r²SCAN predicts that orthorhombic NiTi6N4 in Cmcm has a width of the energy range where the principal components of Re ε differ in sign of 0.00 eV and a ⟨ε2^inter⟩ (800–2500 nm) of 41.

r²SCAN gives trigonal Pd7Pt4Ag in P-3m1 a Pd–Pd nearest-neighbor distance of 2.76 Å, an Ag–Ag nearest-neighbor distance of 2.77 Å and a Pt–Pt nearest-neighbor distance of 2.77 Å.

r²SCAN gives orthorhombic MgAlB4 in Pbam an interband part of Im ε(ω) at a photon energy of 3 eV of 4.8 and an interband part of Im ε(ω) at a photon energy of 5 eV of 12.

r²SCAN predicts that triclinic Y2Cu(SO4)2(TeO3)2 in P-1 has an average QTAIM atomic volume of Y of 12.3 Å^3, an average QTAIM atomic volume of Cu of 8.9 Å^3, an average QTAIM atomic volume of Te of 17.9 Å^3, an average QTAIM atomic volume of S of 3.5 Å^3 and an average QTAIM atomic volume of O of 14.6 Å^3.

r²SCAN predicts that hexagonal Zr6NiP2 in P-62m has an interband part of Im ε(ω) at a photon energy of 3 eV of 14 and an interband part of Im ε(ω) at a photon energy of 5 eV of 11.

r²SCAN gives tetragonal Sr4Cu in I4/m a magnetic moment of 0.0 Bohr magnetons per atom.

r2SCAN+rVV10 predicts that K2EuI4 in Pbam has a K 3p orbital occupancy per atom of 6.0, a band center ε_3p − E_VBM of occupied K states of -15.25 eV, a Eu 5d orbital occupancy per atom of 1.2, a Eu 4f orbital occupancy per atom of 7.0, a band center ε_4f − E_VBM of occupied Eu states of -0.05 eV and an I 5p orbital occupancy per atom of 5.5.

r2SCAN+rVV10 predicts that orthorhombic TlCuPaSe3 in Cmcm has a m*_DOS (electrons) of 6.8 m_0, an effective density of states for electrons at T = 300 K of 4.4e+20 cm⁻³, an energy distance to the next-lowest conduction band with the same spin orientation of 0.00 eV, a hole mass of 49 m_0, a valence-band density-of-states effective mass of 24 m_0 and a VB effective density of states at 300 K of 3e+21 cm⁻³.

r²SCAN predicts that tetragonal ordered Zr0.8Ti0.2In in P4/mmm has an average QTAIM atomic volume of Zr of 18.3 Å^3, an average QTAIM atomic volume of Ti of 14.3 Å^3 and an average QTAIM atomic volume of In of 25.4 Å^3.

r²SCAN gives monoclinic Fe2Pd3Pt2 in C2/m an E_f of -0.2 eV/atom.

r2SCAN+rVV10 gives tetragonal K2MnGeSe4 in I-42m a main component Vzz of the EFG tensor at Se of 32.9 ×10²¹ V/m² and an electric field gradient asymmetry η at the selenium nucleus of 0.30.

r2SCAN+rVV10 gives rhombohedral Cs4LaAc3S8 in R-3m an energy above hull (E_hull) of 3 meV per atom, a cohesive energy per atom of 4.91 eV/atom, a density of 4.91 g/cm³ and a SOC-corrected formation energy of -2.188 eV/atom.